interstitial O near the monoclinic HfO₂(001)/amorphous SiO₂ interface, 2.2 Å into the monoclinic HfO2 from interface 1, bonded to 2 Hf + 1 O at charge +2, bonded to 2 Hf + 1 Si at charge -2 / r2SCAN meta-GGA (remark: one site in one model; the defect moves or rebonds away from this site; its depth differs with its charge; the same calculation in HSE06 missed its lab check) / CTL (+1/0) relative to the m-HfO₂ VBM 1.11 eV